{"formula": "bare Si(100), with buckled dimers (p(2×2))", "case": "C atom (bonded to O and 2 C, and to Si of the surface) of intact adsorbed acetylacetone (enol), coverage 0.85 per nm²", "xc": "PBEsol ΔSCF on r²SCAN+rVV10 geometries", "remark": "not checked against measurements; at best metastable, as a reacted form is lower", "shift in carbon 1s binding energy from that of carbon bonded to O and 2 C in gaseous acetylacetone at heavy-atom distances of 1.31, 1.38 and 1.49 Å [eV]": -2.16}
{"formula": "amorphous In-Ga-Zn-O (In:Ga:Zn = 4:1:1)", "case": "O atom (neighbours Ga at 1.96 Å (which has 4 O), In at 2.11 Å (5 O), In at 2.16 Å (5 O), In at 2.65 Å (6 O); 1.96 Å from the defect) at an O vacancy (charge +2; the missing O was bonded to 3 In and 1 Ga; nearest metals In at 2.2 Å, In at 2.3 Å, In at 2.4 Å, Ga at 2.4 Å and In at 3.1 Å), 1 eV line broadening, absolute energy scale set by the measured peak of ZnO", "xc": "r²SCAN with half a core hole", "remark": "not checked against measurements; a learned potential made the glass", "maximum cross-section σ_max of the 1st of 3 O K-edge absorption peaks [Mb]": 1.36, "X-ray absorption cross-section σ at the 2nd of 3 O K-edge peaks [Mb]": 0.68, "O K-edge XANES peak cross-section (peak 3 of 3) [Mb]": 0.52}
{"formula": "Ag at the Ru(0001)/β-Si3N4(0001) coincidence interface", "case": "one solute per 1.58 nm² of interface, lattice-matched at 25:3 surface cells with a 30° twist, mismatch strain of 2.6% and 2.6% taken up by Si3N4", "xc": "RPBE", "remark": "the same calculation in r2SCAN missed its lab check; an idealized interface, with no sites tried inside the Si3N4", "Rice-Wang change in cleavage work per impurity atom (negative when embrittling), impurity left on the Ru side of the cleaved interface [eV]": -0.65}
{"formula": "amorphous InGaZnO4 with 6.9 OH/nm²", "case": "reaction O-H* + Ru(tmm)(CO)3 → O-Ru(CO)3(tmm·H)* (Ru(tmm)(CO)3 = tricarbonyl(trimethylenemethane)ruthenium), 1.16 nm² surface unit cell, gas-phase pressure of 10 Pa", "xc": "transition-state theory on rev-vdW-DF2//r²SCAN+rVV10", "remark": "this method missed its lab check on sticking probabilities; a lower path may exist; one patch of a glass that a learned potential made; the product can fall back, so it assumes a further step that takes 1 s; the saddle may be that of another motion; the slab has a lower form", "lg(r_net / s⁻¹) per site, competing pathways excluded, T = 150 °C": -8.1, "lg(r_net / s⁻¹) per site, competing pathways excluded, T = 250 °C": -9.2, "lg(r_net / s⁻¹) per site, competing pathways excluded, T = 350 °C": -9.9, "lg(r_net / s⁻¹) per site, competing pathways excluded, T = 450 °C": -10.4}
{"formula": "gas-phase ion-pair formation e⁻ + SiMeCl3 → SiMeCl2⁺ + Cl⁻ + e⁻", "xc": "CCSD(T)//ωB97X-D3(BJ)", "remark": "not checked against measurements", "thermochemical reaction threshold ΔE(0 K) [eV]": 8.54}
{"formula": "interstitial F at the Σ11 (113)[1-10] symmetric tilt grain boundary in fluorite CoSi2", "case": "segregant areal density 1.07 nm^-2", "xc": "r²SCAN + Landauer transport", "remark": "this method missed its lab check on pure metals' clean boundaries; may not be converged", "impurity-induced excess boundary resistance (resistance × area) [fΩ m²]": -0.2, "RA product [fΩ m²]": 1.79, "average reflection probability R [%]": 58.9, "Landauer conductance per unit area [×10¹⁵ S/m²]": 0.3294}
{"formula": "CHCHCHCC* dissociation into CHCHCH* and C2* on the Ni/Si-terminated NiSi(111) surface", "xc": "optB88-vdW//rev-vdW-DF2", "remark": "the same calculation in rev-vdW-DF2 missed its lab check", "activation barrier relative to the adsorbed reactant [eV]": 1.54}
{"formula": "pristine Ru(0001)", "case": "(1-ethyl-1,4-cyclohexadiene)(ethylbenzene)ruthenium adsorbed on a full inhibitor layer of ethanol (bound by EtOH → C2H5O* + ½ H2; 5.7 per nm²), 1.57 nm² surface unit cell, gas-phase pressure of 10 Pa", "xc": "transition-state theory on optB88-vdW//r²SCAN+rVV10", "remark": "not checked against measurements; with estimated vibrations", "log₁₀ of the equilibrium fractional surface coverage of the undissociated molecule at 250 °C, reactions excluded": -6.7}